{"formula": "PtAg3", "sg": "Pm-3m", "case": "Fe substituting for Pt, 1 in 8", "xc": "r2SCAN+rVV10", "total spin moment m_s of the cell [Bohr magnetons]": 3.245, "largest local magnetic moment (spin contribution) [Bohr magnetons]": 3.284}
{"formula": "SrCu2O2", "sg": "#141", "case": "Fe-for-Cu substitution, 1 out of 12", "xc": "r2SCAN+rVV10", "total spin moment m_s of the cell [Bohr magnetons]": 3, "largest local magnetic moment (spin contribution) [Bohr magnetons]": 2.717}
{"formula": "La2CN3Cl", "sg": "#65", "case": "S-for-Cl substitution, 1 out of 4", "xc": "DFT-LDA", "remark": "doubtful", "total spin moment m_s of the cell [Bohr magnetons]": 0.002, "largest local magnetic moment (spin contribution) [Bohr magnetons]": 0.000}
{"formula": "Ga4Al2BP7", "sg": "#160", "case": "neutral vacant Ga site (site 3 of 4), periodic cell with 56 atoms", "xc": "r2SCAN+D4", "remark": "doubtful: the moment doesn't fit the electron count, so bands are partly filled on this k-mesh", "total spin moment m_s of the cell [Bohr magnetons]": 1.174, "largest local magnetic moment (spin contribution) [Bohr magnetons]": 0.360}
{"formula": "Ba6Ni2SiO7", "sg": "#1", "case": "middle impurity pair", "xc": "r2SCAN+rVV10", "total spin moment m_s of the cell [Bohr magnetons]": 6, "largest local magnetic moment (spin contribution) [Bohr magnetons]": 1.432}
{"formula": "K2NaBP2", "sg": "C2/m", "case": "neutral Na vacancy, 36-atom cell", "xc": "r²SCAN", "remark": "doubtful", "total spin moment m_s of the cell [Bohr magnetons]": 0.259, "largest local magnetic moment (spin contribution) [Bohr magnetons]": 0.029}
{"formula": "GaAl3As4", "sg": "Cm", "case": "neutral As interstitial, 32-atom cell", "xc": "r2SCAN+D4", "total spin moment m_s of the cell [Bohr magnetons]": 1, "largest local magnetic moment (spin contribution) [Bohr magnetons]": 0.316}
{"formula": "YInZnS3", "sg": "#63", "case": "neutral Zn-on-In antisite defect, periodic cell with 36 atoms", "xc": "r2SCAN+rVV10", "total spin moment m_s of the cell [Bohr magnetons]": 1, "largest local magnetic moment (spin contribution) [Bohr magnetons]": 0.450}
{"formula": "calcium peroxide (CaO2)", "sg": "#15", "case": "Na-for-Ca substitution, 1 out of 18", "xc": "r²SCAN", "total spin moment m_s of the cell [Bohr magnetons]": 1, "largest local magnetic moment (spin contribution) [Bohr magnetons]": 0.099}
{"formula": "VMnGaC", "sg": "P-3m1", "case": "neutral N interstitial, 32-atom cell", "xc": "HSE12", "remark": "doubtful", "total spin moment m_s of the cell [Bohr magnetons]": 25.24}
{"formula": "Hf2TiS5Se", "case": "Sb-for-Hf substitution (next to 6 S) in a sheet, Sb doping level: 16.7%", "xc": "TASK", "remark": "doubtful", "total spin moment m_s of the cell [Bohr magnetons]": 0.500, "largest local magnetic moment (spin contribution) [Bohr magnetons]": 0.090}
{"formula": "keatite (silica)", "case": "Pd-for-Si substitution (site 1 of 2), 1 out of 12", "xc": "GGA-PBEsol", "total spin moment m_s of the cell [Bohr magnetons]": 2, "largest local magnetic moment (spin contribution) [Bohr magnetons]": 0.718}
{"formula": "spinel nickel germanate", "case": "As-for-Ge substitution, 1 out of 4", "xc": "TASK", "total spin moment m_s of the cell [Bohr magnetons]": 15, "largest local magnetic moment (spin contribution) [Bohr magnetons]": 1.650}
{"formula": "Zr3SiO8", "sg": "#121", "case": "neutral vacant Zr site (4-fold site), periodic cell with 24 atoms", "xc": "OFR2", "total spin moment m_s of the cell [Bohr magnetons]": 4, "largest local magnetic moment (spin contribution) [Bohr magnetons]": 0.642}
{"formula": "AgHgPS4", "sg": "#7", "case": "Sb-for-S substitution (site 1 of 4), 1 out of 16", "xc": "TASK", "total spin moment m_s of the cell [Bohr magnetons]": 1, "largest local magnetic moment (spin contribution) [Bohr magnetons]": 0.325}
{"formula": "Ta3V3O13", "sg": "#8", "case": "N-for-O substitution (site 12 of 13), 1 out of 26", "xc": "HSE", "total spin moment m_s of the cell [Bohr magnetons]": 7, "largest local magnetic moment (spin contribution) [Bohr magnetons]": 1.573}